At the r²SCAN+rVV10 level, initially clean amorphous InGaZnO4 after adsorption of 12.0 HCl/nm² (cell area 1.16 nm²) (remark: a rebuilt layer, which a real surface needn't reach; one patch of a glass that a learned potential made) shows an average Bader charge, before surface modification, on surface In atoms that receive 1 added Cl of 1.93 e, a mean atoms-in-molecules (AIM) Bader charge after the modification for surface In having 1 added Cl in its coordination shell of 1.93 e, a mean In–O back-bond length before modification, for back bonds that stay intact, surface In bonded to 1 of the added Cl of 2.160 Å and a mean In–O back-bond length after modification, intact back bonds of surface In bonded to 1 added Cl of 2.130 Å. At the r²SCAN+rVV10 level, α-cristobalite SiO2(101) with an initial single-silanol density of 4.9 nm⁻², following HCl adsorption at 3.7 nm⁻² (cell area 1.63 nm²) shows an average Bader charge, before surface modification, on surface O atoms that receive 2 added H of -1.46 e and a mean atoms-in-molecules (AIM) Bader charge after the modification for surface O having 2 added H in its coordination shell of -1.25 e. According to r²SCAN+rVV10, structurally rearranged fluorine-bearing amorphous HfO2 with 2.5 oxygen atoms per square nanometer each replaced by 2 F (cell area 1.20 nm²) (remark: a rebuilt layer, which a real surface needn't reach; one patch of a glass that a learned potential made; the slab may be too thin) has an average Bader charge, before surface modification, on surface Hf atoms that receive 2 added F of 2.71 e, a mean atoms-in-molecules (AIM) Bader charge after the modification for surface Hf having 2 added F in its coordination shell of 2.77 e, a mean interatomic distance prior to modification along the retained back-bonds to F and O neighbours, for surface Hf later bound to 2 newly introduced F of 2.104 Å and an average length of intact back bonds to F and O after modification, for surface Hf bonded to 2 added F of 2.111 Å. According to r²SCAN+rVV10, pristine bixbyite-type In2O3(111) after adsorption of 2.3 H/nm² (cell area 1.78 nm²) (remark: electrons probably enter the slab's conduction band, so it's sensitive to the cell and method) has an average Bader charge, before surface modification, on surface O atoms that receive 1 added H of -1.24 e, a mean atoms-in-molecules (AIM) Bader charge after the modification for surface O having 1 added H in its coordination shell of -1.26 e, a mean O–In back-bond length before modification, for back bonds that stay intact, surface O bonded to 1 of the added H of 2.136 Å and a mean O–In back-bond length after modification, intact back bonds of surface O bonded to 1 added H of 2.313 Å. According to r²SCAN+rVV10, the β-Si3N4(0001) surface with initial F and NH coverages of 6.0 and 6.0 nm⁻², respectively, after uptake of 4.0 HF per nm² (cell area 1.50 nm²) (remark: a rebuilt layer, which a real surface needn't reach) has a mean Bader charge on the unmodified surface, lifted Si bonded to 1 added F of 3.27 e, an average Bader charge after modification on lifted surface Si bonded to 1 added F of 3.30 e, a ⟨d(Si–N)⟩ before modification (unbroken back bonds, lifted surface Si bound to 1 added F) of 1.704 Å and a mean bond length after surface treatment for the retained back bonds to nitrogen of a lifted surface silicon atom binding 1 added F of 1.703 Å. According to r²SCAN+rVV10, S adsorbed on clean Mo(110), coverage 3.6 nm⁻² (cell area 0.84 nm²) has an average Bader charge, before surface modification, on surface Mo atoms that receive 1 added S of -0.07 e, a mean atoms-in-molecules (AIM) Bader charge after the modification for surface Mo having 1 added S in its coordination shell of 0.16 e, a starting mean length of the surviving Mo–Mo back bonds at surface Mo to which 1 added S will be bonded of 2.695 Å and a ⟨d(Mo–Mo)⟩ of the intact back bonds after modification for surface Mo bonded to 1 of the added S atoms of 2.707 Å. According to r²SCAN+rVV10, HF-treated Al2O3(0001) (alpha phase, bare before treatment, 7.3 molecules adsorbed per nm²) (cell area 1.37 nm²) (remark: a rebuilt layer, which a real surface needn't reach) has an average Bader charge, before surface modification, on surface Al atoms that receive 1 added F of 2.58 e, a mean atoms-in-molecules (AIM) Bader charge after the modification for surface Al having 1 added F in its coordination shell of 2.60 e, a mean Al–O back-bond length before modification, for back bonds that stay intact, surface Al bonded to 1 of the added F of 1.835 Å and a mean Al–O back-bond length after modification, intact back bonds of surface Al bonded to 1 added F of 1.846 Å. At the r²SCAN+rVV10 level, Si(110)-H surface (one H on each top Si atom) at an adsorbed HF coverage of 0.8 per nm² (cell area 1.25 nm²) (remark: a rebuilt layer, which a real surface needn't reach) shows an average Bader charge, before surface modification, on surface Si atoms that receive 1 added F of 0.67 e, a mean atoms-in-molecules (AIM) Bader charge after the modification for surface Si having 1 added F in its coordination shell of 1.53 e, a starting mean length of the surviving Si–Si back bonds at surface Si to which 1 added F will be bonded of 2.344 Å and a ⟨d(Si–Si)⟩ of the intact back bonds after modification for surface Si bonded to 1 of the added F atoms of 2.369 Å. At the r²SCAN+rVV10 level, F adsorbed on clean Al(100), coverage 6.3 nm⁻² (cell area 1.27 nm²) (remark: a rebuilt layer, which a real surface needn't reach) shows a mean Bader charge on the unmodified surface, lifted Al bonded to 3 added F of 0.00 e, a mean Al–Al back-bond length before modification (intact bonds, lifted surface Al bonded to 3 added F) of 2.820 Å and an Al–Al distance following modification, averaged over the intact back bonds of a lifted surface Al carrying 3 added F of 2.540 Å. At the r²SCAN+rVV10 level, Cl adsorbed on clean Ni(111), coverage 9.6 nm⁻² (cell area 0.62 nm²) shows an average Bader charge, before surface modification, on surface Ni atoms that receive 1 added Cl of -0.04 e, a mean atoms-in-molecules (AIM) Bader charge after the modification for surface Ni having 1 added Cl in its coordination shell of 0.18 e, a starting mean length of the surviving Ni–Ni back bonds at surface Ni to which 1 added Cl will be bonded of 2.446 Å and a ⟨d(Ni–Ni)⟩ of the intact back bonds after modification for surface Ni bonded to 1 of the added Cl atoms of 2.432 Å. According to r²SCAN+rVV10, H adsorbed on clean Pd(111), coverage 3.8 nm⁻² (cell area 0.79 nm²) (remark: its electronic state is in doubt; r2SCAN+rVV10's magnetism here may be an artefact) has an average Bader charge, before surface modification, on surface Pd atoms that receive 1 added H of -0.04 e, a mean atoms-in-molecules (AIM) Bader charge after the modification for surface Pd having 1 added H in its coordination shell of 0.01 e, a starting mean length of the surviving Pd–Pd back bonds at surface Pd to which 1 added H will be bonded of 2.754 Å and a ⟨d(Pd–Pd)⟩ of the intact back bonds after modification for surface Pd bonded to 1 of the added H atoms of 2.762 Å. According to r²SCAN+rVV10, S adsorbed on clean Cu(110), coverage 2.8 nm⁻² (cell area 0.72 nm²) has an average Bader charge, before surface modification, on surface Cu atoms that receive 1 added S of -0.01 e, a mean atoms-in-molecules (AIM) Bader charge after the modification for surface Cu having 1 added S in its coordination shell of 0.15 e, a starting mean length of the surviving Cu–Cu back bonds at surface Cu to which 1 added S will be bonded of 2.484 Å and a ⟨d(Cu–Cu)⟩ of the intact back bonds after modification for surface Cu bonded to 1 of the added S atoms of 2.508 Å. According to r²SCAN+rVV10, initially bare monoclinic ZrO2(-111), after adsorbing 3.0 HBr per nm² (1.33 nm² cell) (remark: a rebuilt layer, which a real surface needn't reach) has an average Bader charge, before surface modification, on surface Zr atoms that receive 1 added Br of 2.65 e, a mean atoms-in-molecules (AIM) Bader charge after the modification for surface Zr having 1 added Br in its coordination shell of 2.63 e, a mean Zr–O back-bond length before modification, for back bonds that stay intact, surface Zr bonded to 1 of the added Br of 2.150 Å and a mean Zr–O back-bond length after modification, intact back bonds of surface Zr bonded to 1 added Br of 2.150 Å. According to r²SCAN+rVV10, hydroxylated anatase TiO2(001), with 4.7 terminal OH per nm², after adsorbing 6.2 HF per nm² (1.28 nm² cell) (remark: a rebuilt layer, which a real surface needn't reach) has an average Bader charge, before surface modification, on surface Ti atoms that receive 1 added F of 2.31 e, a mean atoms-in-molecules (AIM) Bader charge after the modification for surface Ti having 1 added F in its coordination shell of 2.38 e, a mean Ti–O back-bond length before modification, for back bonds that stay intact, surface Ti bonded to 1 of the added F of 1.907 Å and a mean Ti–O back-bond length after modification, intact back bonds of surface Ti bonded to 1 added F of 1.942 Å. At the r²SCAN+rVV10 level, monolayer MoS2 with 5.7 S per nm² replaced by O (cell area 1.40 nm²) shows an average Bader charge, before surface modification, on surface Mo atoms that receive 1 added O of 1.33 e, a mean atoms-in-molecules (AIM) Bader charge after the modification for surface Mo having 1 added O in its coordination shell of 1.44 e, a mean Mo–S back-bond length before modification, for back bonds that stay intact, surface Mo bonded to 1 of the added O of 2.403 Å and a mean Mo–S back-bond length after modification, intact back bonds of surface Mo bonded to 1 added O of 2.426 Å. At the r²SCAN+rVV10 level, initially bare Ru(0001), after adsorbing 11.9 Cl per nm² (0.76 nm² cell) shows an average Bader charge, before surface modification, on surface Ru atoms that receive 2 added Cl of -0.06 e, a mean atoms-in-molecules (AIM) Bader charge after the modification for surface Ru having 2 added Cl in its coordination shell of 0.29 e, a starting mean length of the surviving Ru–Ru back bonds at surface Ru to which 2 added Cl will be bonded of 2.656 Å and a ⟨d(Ru–Ru)⟩ of the intact back bonds after modification for surface Ru bonded to 2 of the added Cl atoms of 2.657 Å.